transition-state theory on RPBE with r²SCAN+rVV10's prefactor gives a single Ru adatom on Zn(1 ML, pseudomorphic)/Cu(111) (remark: not checked against measurements; the adatom is metastable, as it's lower once it enters or rearranges the surface; functionals disagree on its spin; the added element's arrangement is assumed) a rate constant k_hop(25 °C) per path, easiest direction of 300000 s⁻¹, a rate constant k_hop(100 °C) per path, easiest direction of 7.7e+06 s⁻¹, a rate constant k_hop(250 °C) per path, easiest direction of 3.2e+08 s⁻¹ and a rate constant k_hop(400 °C) per path, easiest direction of 2.5e+09 s⁻¹.

transition-state theory on RPBE with r²SCAN+rVV10's prefactor predicts that a single Ru adatom on Mo(110) with Ru in a quarter of its top layer (remark: not checked against measurements; the added element's arrangement is assumed) has a rate constant k_hop(25 °C) per path, easiest direction of 0.031 s⁻¹, a rate constant k_hop(100 °C) per path, easiest direction of 18 s⁻¹, a rate constant k_hop(250 °C) per path, easiest direction of 26000 s⁻¹ and a rate constant k_hop(400 °C) per path, easiest direction of 1.5e+06 s⁻¹.

transition-state theory on r²SCAN+rVV10 predicts that a single Ru adatom on two layers of pseudomorphic Pt on Ru(0001) (remark: not checked against measurements; the adatom is metastable, as it's lower once it enters or rearranges the surface; the added element's arrangement is assumed) has a rate constant k_hop(25 °C) per path, easiest direction of 3.1e+09 s⁻¹, a rate constant k_hop(100 °C) per path, easiest direction of 1.2e+10 s⁻¹ and a rate constant k_hop(250 °C) per path, easiest direction of 5.4e+10 s⁻¹.

transition-state theory on RPBE with r²SCAN+rVV10's prefactor predicts that a lone C ad-atom on Ta(110) (remark: the same calculation in r2SCAN+rVV10 missed its lab check on barriers; the saddle lies beneath the surface) has a rate constant k_hop(25 °C) per path, easiest direction of 1.4e-16 s⁻¹, a rate constant k_hop(100 °C) per path, easiest direction of 9e-11 s⁻¹, a rate constant k_hop(250 °C) per path, easiest direction of 0.00038 s⁻¹ and a rate constant k_hop(400 °C) per path, easiest direction of 1.8 s⁻¹.

transition-state theory on r²SCAN+rVV10 with RPBE's prefactor gives a single Cu adatom on one layer of pseudomorphic Ni on Co(0001) (remark: not checked against measurements; the added element's arrangement is assumed; only a scale, as the barrier is under 3 kT) a rate constant k_hop(25 °C) per path, easiest direction of 1.5e+11 s⁻¹, a rate constant k_hop(100 °C) per path, easiest direction of 2.4e+11 s⁻¹, a rate constant k_hop(250 °C) per path, easiest direction of 4.2e+11 s⁻¹ and a rate constant k_hop(400 °C) per path, easiest direction of 5.6e+11 s⁻¹.

transition-state theory on RPBE with r²SCAN+rVV10's prefactor gives an isolated W adatom on W(110) biaxially compressed by 3% (remark: not checked against measurements) a rate constant k_hop(25 °C) per path, easiest direction of 0.0011 s⁻¹, a rate constant k_hop(100 °C) per path, easiest direction of 1.3 s⁻¹, a rate constant k_hop(250 °C) per path, easiest direction of 3800 s⁻¹ and a rate constant k_hop(400 °C) per path, easiest direction of 320000 s⁻¹.